Relaxed structures from a DFT study of these cases:
- W on Zn's site with added H near the interface of amorphous HfO2 on amorphous InGaZn4O7
- W on Zn's site near the interface of amorphous HfO2 on amorphous InGaZn4O7

They can include metastable forms and reference structures, such as a clean host or a free molecule. Learned potentials proposed many of the starting structures, and made any amorphous part.

A periodic cell (Ga11Hf40In11O157WZn43, charge +1, net moment 1 μB), relaxed in r2SCAN:
263
Lattice="11 0 0 0 11 0 0 0 26.5684" pbc="T T T"
O 4.386 8.617 0.107
O 10.953 7.123 0.544
O 2.942 6.474 0.638
In 1.527 2.519 0.834
O 6.764 8.97 0.903
O 9.708 9.501 0.874
Zn 0.131 10.808 1.037
Zn 7.328 7.113 1.102
O 6.173 5.545 1.299
Zn 5.904 1.8 1.444
Zn 2.839 8.372 1.401
O 1.863 9.984 1.373
O 1.305 4.472 1.457
O 5.18 10.984 1.511
In 7.98 10.513 1.579
Zn 4.419 5.996 1.924
O 10.895 1.579 1.994
Zn 3.324 0.055 2.108
Zn 10.168 7.938 2.155
O 7.816 1.452 2.273
O 2.646 1.853 2.47
Zn 5.523 9.162 2.487
O 5.455 3.223 2.644
O 8.952 4.143 2.553
Zn 6.975 4.362 2.632
Ga 9.324 2.376 2.695
O 8.426 7.249 2.754
O 4.231 7.804 2.816
Zn 1.471 5.147 3.22
O 3.459 5.404 3.548
O 0.127 6.514 3.593
O 7.033 9.955 3.57
Zn 0.987 1.843 3.718
In 3.748 3.203 3.744
O 10.249 9.177 3.87
In 9.114 5.681 4.044
O 3.988 10.552 3.964
Zn 5.777 0.215 4.398
O 9.945 1.894 4.446
O 1.73 3.515 4.439
Zn 8.207 8.658 4.371
Ga 3.578 7.069 4.478
O 2.171 8.391 4.503
O 7.197 4.821 4.561
Zn 10.108 10.96 4.623
Ga 0.396 7.954 4.719
O 5.008 2.006 5.034
O 1.238 0.294 5.106
Ga 2.721 10.058 5.13
Zn 6.4 3.295 5.349
O 8.3 7.191 5.613
O 4.999 7.275 5.7
O 10.08 4.945 5.827
Zn 9.523 3.057 6.032
Zn 1.083 4.619 5.956
Zn 6.64 6.106 5.975
O 8.898 10.433 6.044
O 2.348 6.117 6.095
O 6 10.814 6.42
O 0.079 7.929 6.528
Ga 1.126 1.274 6.7
O 7.746 2.408 6.695
O 5.41 4.467 6.71
Zn 5.338 8.938 6.729
Zn 4.634 1.283 6.771
O 3.296 9.489 6.832
Ga 7.692 0.506 6.91
O 0.367 2.912 6.909
Zn 4.058 5.745 6.969
Zn 10.144 9.551 7.246
In 9.471 6.521 7.265
O 2.813 1.084 7.442
Zn 2.017 7.71 7.364
O 0.124 0.187 7.827
O 7.629 5.528 7.933
In 6.545 3.664 8.331
O 6.346 8.334 8.346
O 3.643 6.988 8.441
O 5.2 2.024 8.504
Ga 2.699 10.405 8.479
O 7.829 0.275 8.741
Zn 0.393 3.689 8.734
O 10.635 5.496 8.737
O 9.338 8.378 8.651
O 1.517 8.986 8.806
O 2.305 3.935 8.942
Zn 3.292 2.328 9.192
Zn 4.599 8.37 9.431
Zn 5.86 0.545 9.51
Ga 0.31 0.773 9.572
In 6.689 6.449 9.558
O 4.292 10.291 9.551
O 10.411 2.335 9.848
In 7.632 9.33 9.77
O 2.131 0.681 9.929
O 5.254 4.904 9.86
In 3.14 5.526 9.947
In 10.854 8.768 10.07
Zn 8.281 1.482 10.382
O 7.269 3.165 10.392
Ga 10.175 5.755 10.451
O 10.71 10.653 10.845
O 8.37 6.09 10.884
O 5.934 7.943 10.868
O 6.953 0.024 11.069
O 3.935 2.286 11.108
O 0.41 7.032 11.116
Zn 5.463 3.506 11.306
O 8.898 8.825 11.413
In 3.555 0.112 11.521
O 2.462 8.911 11.457
Zn 8.282 4.232 11.667
O 10.307 4.41 11.694
Zn 10.678 2.494 11.811
W 2.216 7.237 11.937
Zn 9.344 10.553 12.229
O 9.01 1.53 12.33
Zn 2.603 2.92 12.379
O 2.051 4.924 12.434
Zn 8.366 7.346 12.52
O 3.886 6.886 12.61
O 4.862 9.853 12.626
Ga 5.34 8.091 12.668
O 0.994 1.884 13.045
Zn 6.518 10.875 12.97
O 5.149 4.051 13.182
Zn 0.258 5.304 13.209
O 3.703 0.957 13.489
O 6.665 7.091 13.476
O 8.165 4.119 13.595
O 1.374 7.17 13.617
Zn 3.535 5.079 13.796
O 9.662 6.598 13.825
Zn 0.914 0.078 13.941
O 6.548 1.651 13.86
Ga 8.281 2.291 13.92
O 10.244 9.99 13.874
Zn 6.477 5.132 13.987
O 7.26 9.643 14.322
O 2.951 3.223 14.403
Zn 10.697 8.154 14.388
Zn 4.103 10.333 14.609
Hf 4.802 2.268 14.705
O 10.81 4.214 14.789
O 4.616 8.347 14.787
O 2.135 9.8 14.815
Hf 1.155 2.783 15.086
O 9.336 1.519 15.218
Hf 9.213 5.304 15.426
Hf 2.623 7.829 15.383
Hf 8.817 10.335 15.448
O 3.06 5.864 15.514
O 7.235 5.918 15.648
Hf 6.573 7.902 15.598
O 0.994 0.968 15.749
O 4.776 0.728 16.058
O 5.064 3.826 16.055
O 0.687 7.772 16.067
O 8.58 8.312 16.097
O 8.173 3.763 16.243
O 7.594 0.439 16.625
O 10.401 9.938 16.623
O 1.86 3.412 16.864
O 5.356 6.592 17.037
Hf 1.409 10.344 16.97
O 2.959 8.834 17.106
O 5.975 9.119 17.111
Hf 3.383 4.756 17.21
O 9.788 6.015 17.178
Hf 8.753 2.094 17.26
Hf 6.582 4.717 17.411
Hf 10.258 7.987 17.535
Hf 5.851 0.109 17.712
O 10.228 3.506 18.098
O 2.002 0.766 18.173
Hf 4.489 7.952 18.217
O 10.165 0.993 18.306
O 7.236 2.863 18.346
O 2.994 6.333 18.433
O 4.883 4.313 18.539
Hf 0.899 2.351 18.565
O 0.592 9.281 18.618
O 7.655 5.834 18.753
O 8.859 8.671 18.93
O 4.659 9.937 18.965
O 7.44 0.292 19.083
O 5.089 1.535 19.244
Hf 9.546 5.142 19.222
O 2.292 3.869 19.255
O 0.212 6.762 19.255
Hf 9.29 10.643 19.623
O 5.618 7.46 19.848
Hf 4.168 3.271 20.128
Hf 1.78 5.694 20.173
Hf 7.663 7.721 20.289
Hf 7.176 2.029 20.363
O 8.622 3.667 20.406
O 0.593 2.036 20.532
Hf 1.106 8.867 20.475
Hf 4.353 0.018 20.59
O 2.394 10.387 20.66
O 10.909 4.691 20.782
O 2.681 7.582 20.772
O 8.955 1.166 20.872
O 8.942 6.421 20.958
O 10.836 10.379 21.044
O 5.878 3.462 21.134
O 3.332 1.726 21.205
O 3.529 4.985 21.267
O 8.313 9.541 21.281
O 6.141 0.563 21.48
Hf 9.979 2.784 21.607
Hf 4.687 7.378 21.707
Hf 1.572 0.819 21.903
O 4.725 9.454 21.877
O 10.947 7.959 22.049
O 6.715 7.981 22.161
O 1.372 5.883 22.362
Hf 10.159 5.93 22.53
O 7.833 2.561 22.682
O 5.738 5.899 22.665
Hf 6.608 10.034 22.706
O 1.641 3.118 22.891
Hf 9.928 9.878 22.893
O 10.803 1.149 22.987
Hf 6.508 4.083 23.01
O 1.49 9.72 23.018
O 10.261 3.962 23.248
Hf 2.853 4.561 23.177
O 3.59 7.371 23.399
O 8.249 5.489 23.472
Hf 1.551 7.684 23.453
O 4.586 3.472 23.636
O 8.29 10.891 23.555
O 2.436 0.922 23.788
O 8.861 8.256 23.767
Hf 7.099 7.096 24.11
O 5.711 0.617 24.255
Hf 0.456 2.477 24.536
O 10.951 6.737 24.478
O 6.085 8.918 24.495
Hf 7.737 1.497 24.656
O 2.433 5.69 24.826
O 10.731 9.735 24.809
Hf 4.065 1.863 24.872
O 7.144 3.565 24.994
Zn 9.088 4.163 24.95
Hf 1.825 10.423 25.038
O 9.504 2.108 25.164
O 5.597 6.118 25.259
O 2.109 8.404 25.284
O 2.361 2.962 25.506
Hf 3.904 7.152 25.468
Hf 9.845 8.113 25.657
O 3.651 0.037 25.813
O 10.939 4.135 25.751
O 8.183 7.015 25.911
O 0.818 0.919 26.041
Hf 5.555 10.188 26.066
O 7.284 0.381 26.308
Zn 5.877 4.395 26.276
O 5.046 2.621 26.427
Hf 1.082 5.649 26.402

A periodic cell (Ga11Hf40In11O157WZn43, charge +4), relaxed in r2SCAN:
263
Lattice="11 0 0 0 11 0 0 0 26.5684" pbc="T T T"
O 4.354 8.615 0.143
O 10.97 7.065 0.535
O 2.931 6.488 0.66
In 1.706 2.386 0.8
O 6.752 8.972 0.897
O 9.786 9.458 0.881
Zn 5.777 1.728 0.993
Zn 7.323 7.071 1.079
Zn 0.267 10.731 1.093
O 6.187 5.482 1.334
O 1.413 4.353 1.411
Zn 2.846 8.355 1.47
In 8.057 10.449 1.534
O 1.864 9.908 1.827
O 5.192 0.002 1.86
Zn 4.455 6.068 1.892
O 0.019 1.525 2.021
Zn 10.199 7.853 2.15
O 8 1.242 2.54
O 2.761 1.79 2.498
O 5.668 2.888 2.515
Zn 3.356 10.93 2.519
O 8.993 4.035 2.576
Zn 7.018 4.226 2.595
Zn 5.617 9.105 2.627
O 8.456 7.14 2.734
Ga 9.469 2.3 2.753
O 4.275 7.795 2.898
Zn 1.548 5.045 3.169
Zn 6.255 0.865 3.512
O 3.576 5.325 3.511
In 3.917 3.183 3.617
O 0.142 6.362 3.614
O 7.125 9.905 3.598
Zn 1.094 1.752 3.747
O 10.227 9.051 3.976
In 9.11 5.559 4.06
Zn 8.203 8.488 4.273
O 1.862 3.431 4.407
O 10.065 1.839 4.502
O 7.167 4.732 4.546
O 3.924 10.581 4.483
Ga 3.666 6.934 4.566
O 2.177 8.172 4.555
Ga 0.384 7.797 4.746
Zn 10.116 10.878 4.668
O 5.256 2.008 4.875
O 1.168 0.155 5.171
Ga 2.537 9.806 5.309
Zn 6.483 3.274 5.573
O 8.278 7.099 5.64
O 5.098 7.343 5.687
Zn 1.103 4.493 5.85
O 10.122 4.845 5.856
Zn 6.554 6.032 5.939
Zn 4.461 0.724 6.008
Zn 9.626 2.944 6.087
O 2.488 5.888 6.09
O 9.158 10.612 6.339
O 0.162 7.789 6.596
Zn 5.833 8.833 6.56
Ga 1.25 1.145 6.744
O 6.117 10.741 6.693
O 7.855 2.397 6.849
O 5.477 4.527 6.827
O 0.476 2.769 6.947
Ga 7.819 0.532 7.104
O 2.782 9.22 7.085
O 3.014 0.986 7.333
In 9.492 6.428 7.286
Zn 2.032 7.387 7.341
Zn 10.26 9.432 7.344
Zn 3.764 5.141 7.392
O 0.616 10.865 8.028
O 7.748 5.441 8.08
In 6.625 3.672 8.447
O 6.343 8.274 8.398
Zn 5.587 0.328 8.542
Ga 2.591 10.368 8.549
O 5.27 2.149 8.59
O 9.323 8.251 8.609
Zn 0.666 3.782 8.661
O 10.8 5.52 8.728
O 3.362 6.751 8.699
O 2.625 4.058 8.767
O 7.623 0.273 8.981
Zn 3.405 2.307 9.064
Zn 4.484 8.19 9.26
O 4.325 10.146 9.362
In 6.776 6.5 9.59
Ga 0.456 0.787 9.698
O 10.924 2.485 9.857
O 1.769 8.819 9.916
O 2.292 0.659 9.959
O 5.311 5.015 10.001
In 7.166 9.475 10.062
In 3.217 5.375 10.347
In 10.383 8.776 10.263
Ga 10.247 5.814 10.414
O 7.285 3.261 10.523
O 10.238 10.791 10.543
Zn 7.661 1.394 10.7
O 8.441 6.232 10.884
O 5.815 8.001 10.88
O 3.934 2.384 11.097
O 0.34 7.146 11.198
In 4.124 0.277 11.308
O 6.326 0.046 11.352
Zn 5.488 3.547 11.374
O 8.616 9.004 11.514
Zn 8.341 4.388 11.695
O 10.349 4.52 11.698
W 2.016 8.39 11.726
Zn 10.568 2.586 11.754
O 3.43 6.97 11.782
O 3.625 9.335 12.02
O 2.186 4.649 12.087
O 8.887 1.616 12.33
Zn 2.455 2.674 12.29
O 1.135 9.818 12.289
Zn 9.376 10.704 12.299
Zn 8.17 7.426 12.582
Ga 4.934 7.885 12.569
O 0.84 1.847 13.018
Zn 0.524 5.56 12.987
O 5.078 4.072 13.21
Zn 6.362 0.056 13.344
O 4.392 0.625 13.406
O 6.404 7.029 13.376
O 1.488 7.469 13.418
O 8.191 4.269 13.596
Zn 3.337 4.902 13.699
O 9.531 6.788 13.805
Zn 0.869 0.017 13.926
Ga 8.387 2.463 14.006
Zn 6.419 5.11 14.042
O 10.062 10.05 13.957
O 6.676 1.858 14.089
O 2.874 2.939 14.284
Zn 10.733 8.212 14.259
O 7.128 9.613 14.315
O 4.458 8.365 14.446
O 10.987 4.521 14.597
Hf 4.813 2.353 14.752
Zn 3.985 10.357 14.846
Hf 0.939 2.761 15.03
O 2.1 9.838 14.953
O 9.668 1.982 15.233
Hf 9.26 5.383 15.313
Hf 2.502 7.777 15.345
O 2.996 5.806 15.359
Hf 6.448 7.895 15.491
Hf 8.732 10.171 15.536
O 7.222 5.984 15.604
O 0.989 0.949 15.752
O 5.031 3.9 16.022
O 0.601 7.671 15.972
O 4.716 0.818 16.101
O 8.162 3.868 16.217
O 8.415 8.309 16.163
O 7.653 0.561 16.496
O 10.379 9.87 16.644
O 1.801 3.43 16.753
O 5.263 6.673 16.912
O 5.825 9.203 16.93
Hf 1.389 10.366 16.992
O 9.726 6.017 17.142
O 2.933 8.818 17.055
Hf 8.805 2.192 17.219
Hf 3.323 4.776 17.166
Hf 6.592 4.789 17.375
Hf 10.263 7.939 17.56
Hf 5.862 0.159 17.677
O 10.226 3.535 18.1
O 2.037 0.784 18.178
Hf 4.45 7.996 18.173
O 10.191 1 18.255
O 7.256 2.938 18.305
O 2.941 6.367 18.362
Hf 0.917 2.366 18.505
O 4.86 4.37 18.476
O 0.634 9.22 18.627
O 7.617 5.901 18.744
O 8.864 8.683 18.927
O 4.692 9.979 18.925
O 7.461 0.321 18.994
O 5.125 1.571 19.203
O 2.287 3.908 19.16
Hf 9.513 5.16 19.201
O 0.151 6.696 19.188
Hf 9.298 10.669 19.586
O 5.58 7.489 19.819
Hf 4.171 3.322 20.074
Hf 1.748 5.7 20.139
Hf 7.165 2.06 20.292
Hf 7.637 7.73 20.262
O 8.591 3.69 20.419
O 0.57 2.071 20.481
Hf 1.128 8.922 20.512
Hf 4.354 0.064 20.554
O 2.403 10.436 20.646
O 8.931 1.194 20.837
O 10.877 4.706 20.778
O 2.658 7.569 20.757
O 8.902 6.428 20.954
O 10.815 10.412 21.019
O 3.321 1.782 21.122
O 5.881 3.49 21.094
O 3.47 4.949 21.25
O 8.288 9.575 21.266
O 6.146 0.591 21.442
Hf 9.971 2.8 21.575
Hf 4.667 7.412 21.696
O 4.718 9.486 21.846
Hf 1.557 0.888 21.855
O 10.93 7.938 22.014
O 6.696 8 22.151
O 1.347 5.859 22.355
Hf 10.123 5.932 22.513
O 7.806 2.553 22.726
O 5.71 5.921 22.669
Hf 6.606 10.054 22.657
O 1.573 3.038 22.851
O 1.447 9.682 22.94
Hf 9.915 9.874 22.869
O 10.796 1.122 23.003
Hf 6.465 4.095 22.978
Hf 2.775 4.505 23.155
O 10.216 3.945 23.25
O 3.571 7.398 23.394
Hf 1.527 7.658 23.43
O 8.209 5.481 23.48
O 4.543 3.466 23.57
O 8.268 10.863 23.605
O 2.574 0.825 23.661
O 8.858 8.232 23.745
Hf 7.087 7.109 24.09
O 5.704 0.644 24.26
O 10.944 6.72 24.454
O 6.068 8.959 24.499
Hf 7.704 1.527 24.602
Hf 0.334 2.505 24.553
Hf 4.04 1.827 24.76
O 2.425 5.674 24.824
O 10.735 9.71 24.774
Hf 1.821 10.418 24.915
O 7.059 3.562 25.004
Zn 9.002 4.207 24.965
O 9.442 2.081 25.239
O 5.584 6.181 25.283
O 2.1 8.437 25.265
O 2.246 2.932 25.388
Hf 3.856 7.159 25.464
Hf 9.873 8.077 25.629
O 10.832 4.169 25.749
O 3.645 0.038 25.846
O 8.181 7.029 25.904
O 0.855 0.84 26.04
Hf 5.519 10.122 26.066
Zn 5.797 4.447 26.243
O 4.753 2.792 26.367
Hf 1.083 5.57 26.407
O 7.083 0.562 26.462

A periodic cell (Ga11Hf40In11O157WZn43, charge +3, net moment 1 μB), relaxed in r2SCAN:
263
Lattice="11 0 0 0 11 0 0 0 26.5684" pbc="T T T"
O 4.415 8.615 0.079
O 2.967 6.474 0.615
O 10.96 7.127 0.557
In 1.51 2.534 0.849
O 6.787 8.991 0.899
O 9.727 9.503 0.903
Zn 0.152 10.813 1.036
Zn 7.321 7.12 1.092
O 6.161 5.561 1.303
Zn 2.856 8.388 1.346
O 1.869 9.986 1.428
Zn 5.864 1.818 1.464
O 1.321 4.498 1.476
O 5.161 10.991 1.531
In 7.994 10.543 1.564
Zn 4.394 5.984 1.936
O 10.857 1.598 1.996
Zn 3.315 0.056 2.177
Zn 10.168 7.924 2.191
O 7.774 1.469 2.276
O 2.608 1.856 2.503
Zn 5.55 9.18 2.463
O 5.35 3.276 2.606
O 8.873 4.142 2.644
Ga 9.286 2.38 2.718
Zn 6.9 4.372 2.679
O 8.409 7.242 2.772
O 4.253 7.833 2.784
Zn 1.443 5.189 3.238
O 3.421 5.471 3.629
O 7.041 9.975 3.589
Zn 0.948 1.843 3.722
O 0.07 6.496 3.69
In 3.692 3.231 3.763
O 10.216 9.15 3.968
O 3.945 10.544 4.047
In 9.021 5.681 4.113
Zn 8.145 8.598 4.34
Zn 5.742 0.197 4.415
O 9.914 1.878 4.464
O 1.679 3.532 4.46
Ga 3.677 7.158 4.459
O 7.058 4.875 4.614
O 2.162 8.32 4.578
Zn 10.062 10.945 4.659
Ga 0.376 7.928 4.82
O 4.98 2.044 5.049
O 1.226 0.291 5.115
Ga 2.671 10.008 5.192
Zn 6.304 3.367 5.454
O 8.217 7.194 5.668
O 4.984 7.415 5.716
Zn 0.951 4.618 5.946
O 9.968 4.912 5.884
Zn 6.465 6.156 6.042
Zn 9.476 3.01 6.064
O 8.938 10.592 6.196
O 5.941 10.824 6.437
O 2.176 6 6.465
O 0.036 7.942 6.633
Ga 1.15 1.279 6.686
Zn 4.595 1.295 6.773
O 7.688 2.435 6.765
Zn 5.243 8.979 6.826
O 0.326 2.868 6.949
O 5.339 4.549 6.869
O 3.148 9.475 6.936
Ga 7.599 0.534 6.981
In 9.402 6.53 7.307
Zn 10.075 9.542 7.312
Zn 3.674 5.287 7.42
O 2.808 1.155 7.504
Zn 1.886 7.538 7.683
O 0.399 0.011 7.864
O 7.61 5.527 8.042
In 6.575 3.666 8.401
O 6.234 8.325 8.444
O 5.196 2.07 8.492
Ga 2.501 10.387 8.504
Zn 0.606 3.863 8.673
O 10.692 5.592 8.732
O 9.251 8.388 8.717
O 7.61 0.246 8.803
O 2.554 4.089 8.89
O 3.538 6.83 8.895
Zn 3.291 2.325 9.161
O 1.579 8.844 9.19
Zn 5.733 0.544 9.502
Ga 0.222 0.868 9.521
O 4.191 10.311 9.5
In 6.628 6.475 9.62
Zn 4.495 8.383 9.563
O 10.722 2.56 9.81
In 7.547 9.336 9.864
O 1.998 0.636 10.002
O 5.331 4.858 10.069
In 10.695 8.907 10.197
O 7.329 3.061 10.42
In 3.265 5.389 10.413
Ga 10.18 5.817 10.437
O 9.95 10.904 10.382
Zn 8.175 1.288 10.516
O 8.364 6.103 10.883
O 5.942 8.004 10.975
O 3.98 2.173 11.066
O 0.436 7.076 11.123
O 6.691 10.963 11.169
In 3.491 0.07 11.435
Zn 5.565 3.338 11.376
O 8.857 8.84 11.495
Zn 8.319 4.223 11.64
O 10.322 4.466 11.673
Zn 10.69 2.54 11.766
O 3.577 9.001 11.895
O 1.089 9.519 11.939
W 2.02 7.916 11.976
O 2.119 4.577 12.089
Zn 2.543 2.688 12.247
O 3.687 6.606 12.23
Zn 9.359 10.58 12.281
O 9.042 1.558 12.369
Zn 8.306 7.317 12.548
Ga 5.087 7.802 12.649
O 0.99 1.686 12.932
Zn 0.412 5.326 13.068
Zn 6.361 10.948 13.086
O 5.156 3.979 13.185
O 4.38 0.42 13.308
O 6.58 6.983 13.451
O 8.215 4.134 13.572
Zn 3.469 5.003 13.574
O 1.51 7.193 13.575
O 9.7 6.589 13.79
Zn 0.943 10.827 13.768
O 10.158 9.95 13.906
O 6.665 1.724 13.956
Ga 8.392 2.324 13.994
Zn 6.492 5.048 14.023
O 2.998 2.869 14.222
O 7.185 9.645 14.278
Zn 10.642 8.132 14.432
O 4.563 8.309 14.489
O 10.933 4.194 14.622
Hf 4.897 2.283 14.727
O 2.155 9.666 14.834
Zn 4.061 10.256 14.866
Hf 1.159 2.63 14.988
O 9.457 1.524 15.268
Hf 9.287 5.227 15.345
O 3.047 5.706 15.34
Hf 8.778 10.302 15.45
Hf 2.608 7.691 15.478
Hf 6.57 7.862 15.513
O 1.047 0.813 15.606
O 7.306 5.895 15.635
O 5.114 3.798 16.012
O 0.69 7.679 16.045
O 4.722 0.74 16.069
O 8.527 8.306 16.056
O 8.214 3.706 16.189
O 7.558 0.484 16.538
O 10.387 9.858 16.598
O 1.891 3.311 16.729
O 5.324 6.648 16.887
Hf 1.395 10.31 16.944
O 5.89 9.151 16.956
Hf 3.378 4.702 17.139
O 9.793 5.98 17.104
O 3.008 8.864 17.081
Hf 8.768 2.061 17.287
Hf 6.644 4.726 17.389
Hf 10.24 7.941 17.543
Hf 5.866 0.129 17.689
O 2.021 0.746 18.107
O 10.256 3.484 18.078
O 2.962 6.351 18.221
Hf 4.526 7.961 18.183
O 10.235 0.957 18.256
O 7.281 2.952 18.35
Hf 0.934 2.337 18.52
O 4.902 4.356 18.468
O 0.597 9.239 18.617
O 7.685 5.862 18.712
O 8.846 8.687 18.886
O 7.534 0.4 18.981
O 4.761 9.928 18.962
O 2.33 3.897 19.12
O 5.12 1.548 19.185
Hf 9.572 5.128 19.188
O 0.187 6.708 19.169
Hf 9.336 10.647 19.615
O 5.651 7.446 19.805
Hf 4.206 3.296 20.074
Hf 1.79 5.7 20.1
Hf 7.689 7.728 20.278
Hf 7.226 2.07 20.366
O 8.665 3.694 20.415
O 0.655 2.056 20.494
Hf 1.168 8.907 20.477
Hf 4.399 0.047 20.562
O 2.743 7.58 20.616
O 2.44 10.422 20.625
O 10.962 4.694 20.741
O 9.01 1.194 20.84
O 8.982 6.431 20.923
O 10.879 10.41 21.029
O 5.896 3.495 21.093
O 3.374 1.759 21.167
O 3.513 4.973 21.19
O 8.35 9.559 21.246
O 6.193 0.57 21.424
Hf 10.047 2.801 21.585
Hf 4.709 7.418 21.673
Hf 1.616 0.846 21.888
O 4.745 9.485 21.857
O 10.978 7.989 22.03
O 6.736 8.01 22.137
O 1.397 5.932 22.31
Hf 10.18 5.948 22.505
O 7.817 2.569 22.646
O 5.734 5.921 22.616
Hf 6.625 10.061 22.7
O 1.668 3.153 22.884
Hf 9.949 9.897 22.877
O 10.841 1.177 22.957
Hf 6.521 4.112 22.991
O 1.549 9.732 22.991
Hf 2.879 4.605 23.128
O 10.286 3.99 23.224
O 8.259 5.515 23.437
O 3.585 7.376 23.352
Hf 1.546 7.699 23.469
O 8.314 10.915 23.529
O 4.597 3.501 23.62
O 2.443 0.962 23.781
O 8.879 8.28 23.757
Hf 7.124 7.118 24.093
O 5.73 0.626 24.22
Hf 0.491 2.487 24.531
O 10.952 6.743 24.476
O 6.095 8.934 24.476
Hf 7.747 1.519 24.639
O 2.434 5.708 24.798
O 10.767 9.73 24.785
Hf 4.083 1.896 24.866
Zn 9.116 4.172 24.924
O 7.175 3.591 24.969
Hf 1.855 10.443 25.018
O 9.529 2.118 25.122
O 5.62 6.122 25.224
O 2.136 8.423 25.286
Hf 3.927 7.155 25.435
O 2.382 2.962 25.539
Hf 9.86 8.126 25.661
O 3.674 0.051 25.791
O 10.963 4.136 25.751
O 8.191 7.041 25.904
O 0.834 0.918 26.041
Hf 5.569 10.201 26.05
O 7.299 0.387 26.287
Zn 5.913 4.413 26.267
O 5.102 2.625 26.401
Hf 1.099 5.658 26.401
